Relaxed structures from a DFT study of these cases:
- a 2-atom Pd cluster on θ-TaN(0001), with a full layer of NH in the places of the next N
- a single Pd adatom on θ-TaN(0001), with a full layer of NH in the places of the next N
- a 3-atom Pd cluster on θ-TaN(0001), with a full layer of NH in the places of the next N
- a 4-atom Pd cluster on θ-TaN(0001), with a full layer of NH in the places of the next N
- a 5-atom Pd cluster on θ-TaN(0001), with a full layer of NH in the places of the next N
- a 6-atom Pd cluster on θ-TaN(0001), with a full layer of NH in the places of the next N

They can include metastable forms and reference structures, such as a clean host or a free molecule. Learned potentials proposed many of the starting structures, and made any amorphous part.

A slab (H12N48Pd2Ta48, net moment 0.7 μB), relaxed in r2SCAN+rVV10 with the first 36 atoms held:
110
Lattice="10.1499 0 0 -5.0749 8.79 0 0 0 29.4" pbc="T T F"
Ta 0 0 2
Ta 5.075 0 2
Ta 2.537 1.465 2
Ta 7.612 1.465 2
Ta 0 2.93 2
Ta 5.075 2.93 2
Ta -2.538 4.395 2
Ta 2.537 4.395 2
Ta 0 5.86 2
Ta 5.075 5.86 2
Ta -2.538 7.325 2
Ta 2.537 7.325 2
N 3.383 0 3.44
N 8.458 0 3.44
N 0.846 1.465 3.44
N 5.921 1.465 3.44
N -1.692 2.93 3.44
N 3.383 2.93 3.44
N 0.846 4.395 3.44
N 5.921 4.395 3.44
N -1.692 5.86 3.44
N 3.383 5.86 3.44
N -4.229 7.325 3.44
N 0.846 7.325 3.44
Ta 0 0 4.88
Ta 5.075 0 4.88
Ta 2.537 1.465 4.88
Ta 7.612 1.465 4.88
Ta 0 2.93 4.88
Ta 5.075 2.93 4.88
Ta -2.538 4.395 4.88
Ta 2.537 4.395 4.88
Ta 0 5.86 4.88
Ta 5.075 5.86 4.88
Ta -2.538 7.325 4.88
Ta 2.537 7.325 4.88
N 3.383 0 6.315
N 8.457 0.001 6.316
N 0.846 1.465 6.315
N 5.92 1.464 6.316
N -1.692 2.929 6.313
N 3.383 2.929 6.316
N 0.846 4.395 6.314
N 5.92 4.395 6.314
N -1.692 5.861 6.314
N 3.383 5.86 6.315
N -4.229 7.325 6.314
N 0.845 7.325 6.317
Ta 10.149 0 7.769
Ta 2.538 1.465 7.77
Ta 7.612 1.467 7.772
Ta -0.001 2.929 7.766
Ta 5.077 2.931 7.769
Ta 2.538 4.394 7.769
Ta 7.612 4.394 7.763
Ta -0.001 5.858 7.767
Ta 5.074 5.862 7.77
Ta -2.537 7.325 7.769
Ta 2.538 7.326 7.771
Ta 0.002 8.789 7.772
N 8.453 0.007 9.186
N 0.849 1.465 9.17
N 5.934 1.465 9.188
N 3.383 2.935 9.175
N 8.453 2.922 9.167
N 0.847 4.39 9.169
N 5.917 4.397 9.166
N -1.692 5.862 9.163
N 3.384 5.861 9.178
N -4.231 7.327 9.177
N 0.844 7.33 9.173
N -1.686 8.786 9.178
Ta 10.14 0.01 10.636
Ta 2.53 1.469 10.642
Ta 0.006 2.919 10.63
Ta 5.093 2.953 10.64
Ta 2.549 4.379 10.645
Ta 7.596 4.399 10.623
Ta -0.021 5.849 10.637
Ta 5.077 5.863 10.645
Ta -2.536 7.311 10.642
Ta 2.54 7.339 10.637
Ta 0.015 8.767 10.643
Ta 7.614 1.473 10.666
N 3.381 0.006 11.864
N 0.859 1.46 11.862
N 5.868 1.464 11.874
N 3.391 2.912 11.864
N -1.634 3.015 11.921
N 0.853 4.401 11.862
N 5.924 4.404 11.869
N -1.692 5.855 11.861
N 3.371 5.861 11.869
N -4.226 7.338 11.87
N 0.849 7.294 11.863
N 3.396 8.768 11.896
H -1.425 3.692 12.8
H 3.374 0.018 12.877
H 0.815 1.494 12.876
H 5.781 1.49 12.886
H 3.38 2.903 12.876
H 6.011 4.35 12.881
H 0.774 4.381 12.881
H -1.689 5.749 12.887
H 3.34 5.843 12.881
H 0.84 7.278 12.876
H -4.202 7.351 12.883
H 3.49 8.528 12.882
Pd 8.129 1.882 13.588
Pd -1.335 4.121 14.601

A slab (H12N48Pd2Ta48), relaxed in RPBE with the first 36 atoms held:
110
Lattice="10.1499 0 0 -5.0749 8.79 0 0 0 29.4" pbc="T T F"
Ta 0 0 2
Ta 5.075 0 2
Ta 2.537 1.465 2
Ta 7.612 1.465 2
Ta 0 2.93 2
Ta 5.075 2.93 2
Ta -2.538 4.395 2
Ta 2.537 4.395 2
Ta 0 5.86 2
Ta 5.075 5.86 2
Ta -2.538 7.325 2
Ta 2.537 7.325 2
N 3.383 0 3.44
N 8.458 0 3.44
N 0.846 1.465 3.44
N 5.921 1.465 3.44
N -1.692 2.93 3.44
N 3.383 2.93 3.44
N 0.846 4.395 3.44
N 5.921 4.395 3.44
N -1.692 5.86 3.44
N 3.383 5.86 3.44
N -4.229 7.325 3.44
N 0.846 7.325 3.44
Ta 0 0 4.88
Ta 5.075 0 4.88
Ta 2.537 1.465 4.88
Ta 7.612 1.465 4.88
Ta 0 2.93 4.88
Ta 5.075 2.93 4.88
Ta -2.538 4.395 4.88
Ta 2.537 4.395 4.88
Ta 0 5.86 4.88
Ta 5.075 5.86 4.88
Ta -2.538 7.325 4.88
Ta 2.537 7.325 4.88
N 3.383 0 6.335
N 8.458 0.001 6.337
N 0.846 1.466 6.336
N 5.921 1.465 6.337
N -1.692 2.929 6.335
N 3.383 2.93 6.335
N 0.846 4.395 6.335
N 5.921 4.395 6.336
N -1.692 5.86 6.334
N 3.383 5.86 6.335
N -4.23 7.325 6.335
N 0.845 7.325 6.336
Ta -0.001 0.001 7.814
Ta 5.076 0 7.816
Ta 2.539 1.465 7.814
Ta 7.613 1.466 7.82
Ta -0.001 2.929 7.812
Ta 5.076 2.93 7.814
Ta -2.538 4.394 7.811
Ta 2.538 4.395 7.813
Ta -0.001 5.859 7.811
Ta 5.074 5.862 7.814
Ta -2.538 7.325 7.812
Ta 2.537 7.326 7.816
N 0.847 1.464 9.236
N 3.388 2.931 9.24
N 8.454 2.923 9.24
N 0.845 4.394 9.234
N 5.919 4.398 9.235
N -1.694 5.859 9.232
N 3.381 5.862 9.241
N -4.231 7.33 9.24
N 0.845 7.323 9.238
N -1.688 8.789 9.24
N 8.453 0.009 9.256
N 5.932 1.466 9.255
Ta 0.004 0.009 10.723
Ta 2.543 1.465 10.728
Ta 0.008 2.919 10.726
Ta 5.082 2.938 10.723
Ta 2.536 4.393 10.727
Ta 7.597 4.396 10.72
Ta -0.008 5.847 10.725
Ta 5.072 5.865 10.73
Ta -2.538 7.323 10.726
Ta 2.528 7.324 10.724
Ta 0.006 8.783 10.725
Ta 7.619 1.475 10.761
N 0.861 1.464 11.979
N 5.881 1.463 11.985
N 3.383 2.929 11.98
N 0.849 4.395 11.978
N 5.917 4.403 11.979
N -1.696 5.86 11.976
N 3.383 5.858 11.981
N -4.228 7.322 11.981
N 0.838 7.313 11.977
N -1.693 8.788 11.979
N 3.399 8.758 11.993
N -1.637 3.006 12.07
H -1.395 3.657 12.917
H 0.803 1.495 12.997
H 5.805 1.487 13.005
H 3.381 2.933 12.997
H 0.789 4.373 13.002
H 5.981 4.375 12.997
H -1.696 5.785 13.005
H 3.378 5.843 12.998
H -4.214 7.32 12.998
H 0.83 7.301 12.995
H 3.476 8.62 13.006
H -1.698 8.781 12.997
Pd 8.045 1.959 13.853
Pd -1.256 4.14 14.976

A slab (H12N48Pd3Ta48), relaxed in PBEsol with the first 36 atoms held:
111
Lattice="10.1499 0 0 -5.0749 8.79 0 0 0 29.4" pbc="T T F"
Ta 0 0 2
Ta 5.075 0 2
Ta 2.537 1.465 2
Ta 7.612 1.465 2
Ta 0 2.93 2
Ta 5.075 2.93 2
Ta -2.538 4.395 2
Ta 2.537 4.395 2
Ta 0 5.86 2
Ta 5.075 5.86 2
Ta -2.538 7.325 2
Ta 2.537 7.325 2
N 3.383 0 3.44
N 8.458 0 3.44
N 0.846 1.465 3.44
N 5.921 1.465 3.44
N -1.692 2.93 3.44
N 3.383 2.93 3.44
N 0.846 4.395 3.44
N 5.921 4.395 3.44
N -1.692 5.86 3.44
N 3.383 5.86 3.44
N -4.229 7.325 3.44
N 0.846 7.325 3.44
Ta 0 0 4.88
Ta 5.075 0 4.88
Ta 2.537 1.465 4.88
Ta 7.612 1.465 4.88
Ta 0 2.93 4.88
Ta 5.075 2.93 4.88
Ta -2.538 4.395 4.88
Ta 2.537 4.395 4.88
Ta 0 5.86 4.88
Ta 5.075 5.86 4.88
Ta -2.538 7.325 4.88
Ta 2.537 7.325 4.88
N 3.382 -0.001 6.307
N 8.458 0 6.308
N 0.846 1.464 6.308
N 5.92 1.465 6.309
N -1.693 2.93 6.308
N 3.383 2.931 6.309
N 0.847 4.395 6.307
N 5.921 4.395 6.311
N -1.692 5.859 6.309
N 3.384 5.86 6.309
N -4.23 7.325 6.309
N 0.845 7.325 6.309
Ta 0 2.932 7.749
Ta 5.071 0 7.757
Ta 10.147 -0.001 7.757
Ta 2.537 1.466 7.755
Ta 7.61 1.467 7.755
Ta 5.075 2.933 7.761
Ta -2.536 4.394 7.761
Ta 2.54 4.395 7.76
Ta 0.001 5.859 7.753
Ta 5.075 5.859 7.764
Ta -2.541 7.322 7.757
Ta 2.537 7.324 7.757
N 0.843 1.464 9.144
N 0.864 4.396 9.143
N 0.845 7.324 9.148
N 3.377 0 9.154
N 5.915 1.468 9.153
N -1.698 2.94 9.158
N 3.38 2.943 9.17
N 5.937 4.396 9.179
N -1.699 5.846 9.166
N 3.383 5.851 9.175
N 5.913 7.324 9.158
N 3.38 8.788 9.154
Ta 5.066 0 10.619
Ta 10.141 0.006 10.626
Ta 2.527 1.465 10.609
Ta 7.592 1.462 10.609
Ta 0.02 2.926 10.59
Ta 5.078 2.926 10.616
Ta -2.531 4.396 10.649
Ta 2.539 4.397 10.645
Ta 0.018 5.863 10.604
Ta 5.081 5.861 10.623
Ta -2.555 7.324 10.608
Ta 2.526 7.329 10.61
N 3.38 0.004 11.837
N 0.843 1.469 11.84
N 5.917 1.45 11.842
N 3.395 2.893 11.848
N -1.652 5.941 11.837
N -4.231 7.34 11.847
N 0.839 7.339 11.839
N 3.38 8.787 11.843
N 8.512 2.817 11.866
N 0.73 4.402 11.882
N 5.91 4.386 11.882
N 3.389 5.893 11.878
H -1.236 2.533 12.812
H 0.078 4.17 12.798
H 3.376 0.013 12.857
H 8.444 0.021 12.865
H 5.964 1.47 12.864
H 0.821 1.619 12.862
H 3.364 2.846 12.874
H 5.646 4.395 12.887
H -1.503 6.055 12.855
H 3.506 6.11 12.881
H 0.853 7.25 12.86
H -4.191 7.36 12.868
Pd 7.73 4.142 13.468
Pd 1.909 4.661 13.534
Pd -0.187 3.635 14.627

A slab (H12N48Pd3Ta48), relaxed in PBEsol with the first 36 atoms held:
111
Lattice="10.1499 0 0 -5.0749 8.79 0 0 0 29.4" pbc="T T F"
Ta 0 0 2
Ta 5.075 0 2
Ta 2.537 1.465 2
Ta 7.612 1.465 2
Ta 0 2.93 2
Ta 5.075 2.93 2
Ta -2.538 4.395 2
Ta 2.537 4.395 2
Ta 0 5.86 2
Ta 5.075 5.86 2
Ta -2.538 7.325 2
Ta 2.537 7.325 2
N 3.383 0 3.44
N 8.458 0 3.44
N 0.846 1.465 3.44
N 5.921 1.465 3.44
N -1.692 2.93 3.44
N 3.383 2.93 3.44
N 0.846 4.395 3.44
N 5.921 4.395 3.44
N -1.692 5.86 3.44
N 3.383 5.86 3.44
N -4.229 7.325 3.44
N 0.846 7.325 3.44
Ta 0 0 4.88
Ta 5.075 0 4.88
Ta 2.537 1.465 4.88
Ta 7.612 1.465 4.88
Ta 0 2.93 4.88
Ta 5.075 2.93 4.88
Ta -2.538 4.395 4.88
Ta 2.537 4.395 4.88
Ta 0 5.86 4.88
Ta 5.075 5.86 4.88
Ta -2.538 7.325 4.88
Ta 2.537 7.325 4.88
N 3.383 0 6.308
N 8.457 0 6.308
N 0.846 1.465 6.308
N 5.921 1.466 6.309
N 3.383 2.93 6.309
N 8.457 2.93 6.308
N 0.846 4.396 6.309
N 5.921 4.395 6.308
N -1.692 5.86 6.309
N 3.383 5.861 6.308
N -4.23 7.325 6.309
N 0.846 7.324 6.308
Ta 0.001 -0.001 7.757
Ta 5.075 0 7.757
Ta 2.537 1.465 7.758
Ta 7.615 1.464 7.758
Ta 0 2.93 7.757
Ta 5.074 2.927 7.756
Ta 2.535 4.393 7.756
Ta 7.611 4.395 7.757
Ta -0.002 5.862 7.758
Ta 5.073 5.857 7.757
Ta -2.539 7.326 7.757
Ta 2.538 7.324 7.757
N 3.38 0.012 9.167
N 8.462 0 9.156
N 0.857 1.469 9.167
N 5.926 1.459 9.154
N -1.687 2.93 9.156
N 3.375 2.916 9.166
N 0.838 4.396 9.153
N 5.919 4.391 9.154
N -1.695 5.864 9.156
N 3.38 5.857 9.154
N 0.843 7.329 9.156
N 5.92 7.324 9.154
Ta 5.088 0.006 10.608
Ta 2.537 1.465 10.641
Ta 7.623 1.462 10.623
Ta -0.002 2.945 10.608
Ta 5.081 2.917 10.607
Ta -2.54 4.397 10.612
Ta 2.523 4.394 10.607
Ta -0.008 5.868 10.623
Ta 5.072 5.855 10.616
Ta -2.549 7.323 10.607
Ta 2.54 7.324 10.612
Ta 5.078 8.779 10.607
N 5.924 1.471 11.843
N 8.454 2.932 11.846
N 3.424 3.001 11.83
N 0.849 4.401 11.843
N 5.924 4.395 11.839
N -1.694 5.852 11.845
N 3.381 5.863 11.838
N 0.849 7.322 11.846
N 5.912 7.31 11.835
N 3.376 8.784 11.845
N 0.804 1.436 11.882
N -1.696 8.741 11.882
H 0.395 1.679 12.81
H -1.296 8.512 12.817
H 5.848 1.496 12.864
H -1.707 2.961 12.867
H 3.438 3.029 12.866
H 0.912 4.343 12.864
H 5.898 4.378 12.859
H 3.379 5.831 12.859
H -1.715 5.859 12.866
H 0.881 7.326 12.867
H -4.203 7.373 12.855
H 3.394 8.768 12.865
Pd 2.331 1.123 13.456
Pd 1.652 2.461 15.425
Pd 3.776 1.228 15.462

A slab (H12N48Pd3Ta48), relaxed in PBEsol with the first 36 atoms held:
111
Lattice="10.1499 0 0 -5.0749 8.79 0 0 0 29.4" pbc="T T F"
Ta 0 0 2
Ta 5.075 0 2
Ta 2.537 1.465 2
Ta 7.612 1.465 2
Ta 0 2.93 2
Ta 5.075 2.93 2
Ta -2.538 4.395 2
Ta 2.537 4.395 2
Ta 0 5.86 2
Ta 5.075 5.86 2
Ta -2.538 7.325 2
Ta 2.537 7.325 2
N 3.383 0 3.44
N 8.458 0 3.44
N 0.846 1.465 3.44
N 5.921 1.465 3.44
N -1.692 2.93 3.44
N 3.383 2.93 3.44
N 0.846 4.395 3.44
N 5.921 4.395 3.44
N -1.692 5.86 3.44
N 3.383 5.86 3.44
N -4.229 7.325 3.44
N 0.846 7.325 3.44
Ta 0 0 4.88
Ta 5.075 0 4.88
Ta 2.537 1.465 4.88
Ta 7.612 1.465 4.88
Ta 0 2.93 4.88
Ta 5.075 2.93 4.88
Ta -2.538 4.395 4.88
Ta 2.537 4.395 4.88
Ta 0 5.86 4.88
Ta 5.075 5.86 4.88
Ta -2.538 7.325 4.88
Ta 2.537 7.325 4.88
N 3.383 0 6.309
N 8.457 0 6.308
N 0.846 1.466 6.309
N 5.921 1.465 6.308
N -1.692 2.929 6.309
N 3.383 2.931 6.308
N 0.846 4.394 6.308
N 5.92 4.395 6.309
N -1.692 5.86 6.308
N 3.382 5.86 6.309
N -4.229 7.325 6.308
N 0.847 7.325 6.309
Ta 0 0 7.758
Ta 2.535 1.463 7.756
Ta 7.611 1.465 7.757
Ta -0.002 2.932 7.758
Ta 5.073 2.927 7.757
Ta -2.539 4.396 7.757
Ta 2.538 4.394 7.757
Ta 0 5.86 7.758
Ta 5.076 5.86 7.757
Ta -2.538 7.325 7.759
Ta 2.54 7.324 7.758
Ta -0.001 8.787 7.756
N 8.463 0 9.156
N 0.838 1.466 9.154
N 5.919 1.461 9.155
N 3.38 2.926 9.154
N 8.455 2.933 9.156
N 0.843 4.399 9.157
N 5.92 4.394 9.154
N -1.694 5.872 9.167
N 3.387 5.859 9.156
N -4.218 7.329 9.167
N 0.851 7.32 9.154
N -1.7 8.777 9.166
Ta -0.001 0.015 10.609
Ta 2.523 1.464 10.607
Ta 7.61 1.466 10.613
Ta -0.008 2.937 10.623
Ta 5.072 2.925 10.616
Ta 2.539 4.394 10.613
Ta 7.601 4.393 10.608
Ta 5.078 5.849 10.608
Ta 0.012 5.866 10.61
Ta -2.538 7.325 10.642
Ta 2.548 7.322 10.623
Ta 0.006 8.777 10.607
N 8.454 0.001 11.846
N 3.424 0.071 11.831
N 0.848 1.471 11.843
N 5.924 1.465 11.839
N 3.381 2.933 11.839
N 8.455 2.921 11.845
N 0.849 4.392 11.846
N 5.912 4.38 11.836
N 3.377 5.854 11.845
N 0.85 7.33 11.843
N -1.694 5.811 11.882
N 5.878 7.298 11.882
H -1.32 5.579 12.828
H 5.478 7.516 12.821
H 8.444 0.029 12.867
H 3.442 0.107 12.866
H 0.913 1.413 12.864
H 5.898 1.448 12.86
H 3.379 2.902 12.86
H 8.435 2.927 12.866
H 0.878 4.395 12.867
H 5.946 4.442 12.857
H 3.393 5.839 12.866
H 0.773 7.357 12.864
Pd -2.736 6.998 13.463
Pd -3.423 8.328 15.434
Pd -1.297 7.101 15.474

A slab (H12N48Pd3Ta48, net moment 2.6 μB), relaxed in r2SCAN+rVV10 with the first 36 atoms held:
111
Lattice="10.1499 0 0 -5.0749 8.79 0 0 0 29.4" pbc="T T F"
Ta 0 0 2
Ta 5.075 0 2
Ta 2.537 1.465 2
Ta 7.612 1.465 2
Ta 0 2.93 2
Ta 5.075 2.93 2
Ta -2.538 4.395 2
Ta 2.537 4.395 2
Ta 0 5.86 2
Ta 5.075 5.86 2
Ta -2.538 7.325 2
Ta 2.537 7.325 2
N 3.383 0 3.44
N 8.458 0 3.44
N 0.846 1.465 3.44
N 5.921 1.465 3.44
N -1.692 2.93 3.44
N 3.383 2.93 3.44
N 0.846 4.395 3.44
N 5.921 4.395 3.44
N -1.692 5.86 3.44
N 3.383 5.86 3.44
N -4.229 7.325 3.44
N 0.846 7.325 3.44
Ta 0 0 4.88
Ta 5.075 0 4.88
Ta 2.537 1.465 4.88
Ta 7.612 1.465 4.88
Ta 0 2.93 4.88
Ta 5.075 2.93 4.88
Ta -2.538 4.395 4.88
Ta 2.537 4.395 4.88
Ta 0 5.86 4.88
Ta 5.075 5.86 4.88
Ta -2.538 7.325 4.88
Ta 2.537 7.325 4.88
N 3.382 0 6.315
N 8.458 0 6.314
N 0.846 1.464 6.314
N 5.92 1.465 6.315
N 3.384 2.931 6.316
N 8.456 2.931 6.313
N 0.848 4.396 6.313
N 5.922 4.395 6.317
N -1.693 5.859 6.315
N 3.383 5.859 6.315
N -4.23 7.325 6.315
N 0.845 7.325 6.315
Ta 5.073 0 7.769
Ta 10.146 0 7.769
Ta 2.536 1.467 7.767
Ta 7.61 1.467 7.767
Ta 0 2.932 7.761
Ta 5.077 2.934 7.772
Ta -2.535 4.394 7.774
Ta 2.54 4.395 7.773
Ta 0.001 5.857 7.764
Ta 5.076 5.859 7.775
Ta -2.541 7.323 7.769
Ta 2.537 7.323 7.769
N 0.844 1.465 9.164
N 5.919 1.468 9.171
N -1.696 2.936 9.176
N 3.381 2.943 9.19
N 0.86 4.395 9.161
N 5.936 4.396 9.191
N -1.698 5.85 9.184
N 3.384 5.851 9.192
N 0.845 7.324 9.167
N 5.915 7.326 9.175
N -1.7 8.789 9.174
N 3.376 8.788 9.174
Ta 10.14 0.011 10.649
Ta 2.514 1.47 10.635
Ta 7.592 1.464 10.631
Ta 0.017 2.927 10.615
Ta 5.091 2.946 10.642
Ta 0.016 5.853 10.626
Ta 5.088 5.851 10.643
Ta -2.561 7.325 10.633
Ta 2.521 7.32 10.637
Ta 0.003 8.784 10.642
Ta -2.525 4.397 10.677
Ta 2.539 4.394 10.671
N 3.387 0.01 11.859
N 0.84 1.466 11.865
N 5.903 1.453 11.864
N 8.514 2.827 11.914
N 3.406 2.889 11.875
N 0.76 4.408 11.926
N 5.915 4.393 11.914
N -1.652 5.938 11.868
N 3.396 5.896 11.909
N 0.828 7.339 11.86
N 5.908 7.34 11.871
N 3.378 8.782 11.87
H 0.104 4.147 12.741
H -1.309 2.387 12.794
H 3.397 0.025 12.872
H 5.92 1.456 12.878
H 0.85 1.574 12.88
H 3.404 2.819 12.888
H 5.657 4.396 12.902
H -1.515 6.096 12.867
H 3.571 6.113 12.891
H 0.821 7.283 12.874
H -4.206 7.362 12.883
H 3.362 8.78 12.884
Pd -2.307 4.094 13.586
Pd 1.879 4.741 13.637
Pd -0.113 3.634 14.802

A slab (H12N48Pd3Ta48), relaxed in RPBE with the first 36 atoms held:
111
Lattice="10.1499 0 0 -5.0749 8.79 0 0 0 29.4" pbc="T T F"
Ta 0 0 2
Ta 5.075 0 2
Ta 2.537 1.465 2
Ta 7.612 1.465 2
Ta 0 2.93 2
Ta 5.075 2.93 2
Ta -2.538 4.395 2
Ta 2.537 4.395 2
Ta 0 5.86 2
Ta 5.075 5.86 2
Ta -2.538 7.325 2
Ta 2.537 7.325 2
N 3.383 0 3.44
N 8.458 0 3.44
N 0.846 1.465 3.44
N 5.921 1.465 3.44
N -1.692 2.93 3.44
N 3.383 2.93 3.44
N 0.846 4.395 3.44
N 5.921 4.395 3.44
N -1.692 5.86 3.44
N 3.383 5.86 3.44
N -4.229 7.325 3.44
N 0.846 7.325 3.44
Ta 0 0 4.88
Ta 5.075 0 4.88
Ta 2.537 1.465 4.88
Ta 7.612 1.465 4.88
Ta 0 2.93 4.88
Ta 5.075 2.93 4.88
Ta -2.538 4.395 4.88
Ta 2.537 4.395 4.88
Ta 0 5.86 4.88
Ta 5.075 5.86 4.88
Ta -2.538 7.325 4.88
Ta 2.537 7.325 4.88
N 3.383 0 6.335
N 8.458 0 6.335
N 0.846 1.464 6.336
N 5.921 1.465 6.335
N 3.383 2.931 6.337
N 8.457 2.93 6.335
N 0.846 4.395 6.336
N 5.921 4.395 6.336
N -1.692 5.86 6.335
N 3.383 5.859 6.336
N -4.229 7.326 6.335
N 0.845 7.325 6.336
Ta 5.073 0.003 7.813
Ta 2.536 1.467 7.814
Ta 7.611 1.465 7.813
Ta 0 2.93 7.813
Ta 5.074 2.932 7.814
Ta -2.535 4.396 7.813
Ta 2.537 4.395 7.819
Ta 0.001 5.86 7.813
Ta 5.074 5.859 7.814
Ta -2.537 7.326 7.813
Ta 2.536 7.324 7.814
Ta 5.073 8.788 7.814
N 3.38 0.004 9.238
N 0.84 1.463 9.238
N 5.919 1.47 9.238
N -1.687 2.929 9.238
N 5.925 4.399 9.238
N -1.687 5.861 9.238
N 0.845 7.325 9.237
N 5.919 7.32 9.238
N 3.38 8.786 9.239
N 3.376 2.942 9.253
N 0.854 4.392 9.25
N 3.382 5.851 9.251
Ta 5.07 0.008 10.726
Ta 2.526 1.468 10.723
Ta 7.611 1.463 10.724
Ta 0.002 2.914 10.72
Ta 5.077 2.941 10.724
Ta -2.525 4.396 10.731
Ta 0.005 5.87 10.72
Ta 5.087 5.851 10.721
Ta -2.536 7.325 10.724
Ta 2.527 7.325 10.722
Ta 5.067 8.78 10.732
Ta 2.536 4.398 10.764
N 8.458 0.008 11.983
N 0.845 1.455 11.98
N 5.924 1.465 11.978
N 3.41 2.882 11.98
N 8.453 2.927 11.982
N 0.804 4.416 12.021
N 5.931 4.39 11.981
N -1.7 5.864 11.982
N 3.382 5.902 12.022
N -4.225 7.327 11.983
N 0.833 7.346 11.971
N -1.694 8.787 11.978
H 3.384 0.009 12.995
H 8.437 0.004 13.001
H 0.865 1.483 12.998
H 5.913 1.467 12.995
H 3.423 2.859 13.004
H 8.442 2.908 13
H 0.408 4.245 12.962
H 5.906 4.383 12.999
H -1.686 5.883 12.999
H 3.733 6.141 12.967
H -4.198 7.328 13.001
H 0.861 7.296 12.989
Pd 2.264 4.834 13.813
Pd 1.275 3.938 15.979
Pd 3.456 5.186 16.034

A slab (H12N48Pd3Ta48, net moment 1 μB), relaxed in r2SCAN+rVV10 with the first 36 atoms held:
111
Lattice="10.1499 0 0 -5.0749 8.79 0 0 0 29.4" pbc="T T F"
Ta 0 0 2
Ta 5.075 0 2
Ta 2.537 1.465 2
Ta 7.612 1.465 2
Ta 0 2.93 2
Ta 5.075 2.93 2
Ta -2.538 4.395 2
Ta 2.537 4.395 2
Ta 0 5.86 2
Ta 5.075 5.86 2
Ta -2.538 7.325 2
Ta 2.537 7.325 2
N 3.383 0 3.44
N 8.458 0 3.44
N 0.846 1.465 3.44
N 5.921 1.465 3.44
N -1.692 2.93 3.44
N 3.383 2.93 3.44
N 0.846 4.395 3.44
N 5.921 4.395 3.44
N -1.692 5.86 3.44
N 3.383 5.86 3.44
N -4.229 7.325 3.44
N 0.846 7.325 3.44
Ta 0 0 4.88
Ta 5.075 0 4.88
Ta 2.537 1.465 4.88
Ta 7.612 1.465 4.88
Ta 0 2.93 4.88
Ta 5.075 2.93 4.88
Ta -2.538 4.395 4.88
Ta 2.537 4.395 4.88
Ta 0 5.86 4.88
Ta 5.075 5.86 4.88
Ta -2.538 7.325 4.88
Ta 2.537 7.325 4.88
N 3.383 0 6.314
N 8.457 0 6.316
N 0.846 1.465 6.314
N 5.921 1.466 6.316
N 3.383 2.93 6.316
N 8.457 2.93 6.315
N 0.846 4.396 6.316
N 5.921 4.395 6.315
N -1.691 5.859 6.316
N 3.383 5.86 6.315
N 0.846 7.324 6.315
N 5.92 7.324 6.314
Ta 0.002 0 7.769
Ta 5.074 0 7.77
Ta 2.537 1.464 7.771
Ta 7.615 1.464 7.77
Ta 0 2.929 7.769
Ta 5.075 2.927 7.767
Ta -2.538 4.396 7.769
Ta 2.534 4.393 7.766
Ta -0.003 5.862 7.77
Ta 5.074 5.859 7.769
Ta -2.539 7.327 7.769
Ta 2.538 7.325 7.769
N 3.381 0.012 9.185
N 8.461 0 9.173
N 0.857 1.47 9.185
N 5.922 1.456 9.171
N -1.684 2.93 9.175
N 3.375 2.916 9.178
N 0.837 4.391 9.17
N 5.92 4.396 9.172
N -1.693 5.862 9.173
N 3.384 5.86 9.172
N 0.842 7.332 9.175
N 5.919 7.322 9.171
Ta 5.087 0.003 10.637
Ta 7.633 1.445 10.649
Ta -0.004 2.942 10.636
Ta 5.073 2.906 10.629
Ta -2.532 4.415 10.639
Ta 2.518 4.382 10.629
Ta -0.028 5.868 10.649
Ta 5.081 5.87 10.643
Ta -2.549 7.328 10.634
Ta 2.552 7.34 10.639
Ta -5.067 8.781 10.633
Ta 2.537 1.465 10.667
N 3.43 3.011 11.848
N 0.8 1.444 11.915
N 5.931 1.483 11.864
N 8.435 2.936 11.871
N 0.856 4.413 11.864
N 5.913 4.378 11.859
N 3.372 5.846 11.859
N -1.697 5.856 11.873
N 0.862 7.308 11.871
N 5.914 7.314 11.866
N -1.687 8.742 11.915
N 3.383 8.784 11.873
H 0.376 1.625 12.834
H -1.329 8.472 12.84
H 5.842 1.546 12.876
H 8.404 2.96 12.883
H 3.489 3.116 12.867
H 5.878 4.342 12.872
H 0.957 4.364 12.876
H -1.704 5.841 12.885
H 3.358 5.796 12.872
H -4.221 7.341 12.879
H 0.899 7.292 12.883
H 3.374 8.77 12.885
Pd 2.38 1.208 13.505
Pd 1.853 2.809 15.329
Pd 3.992 1.594 15.354
